Ru3WNb2Ti2 (I4mm, No. 107) by HSE12s (remark: doubtful: it includes the strain energy of another functional's geometry) -> energy difference ΔE with respect to the P4mm arrangement having 17% dissimilar-atom pairs -24.91 meV per atom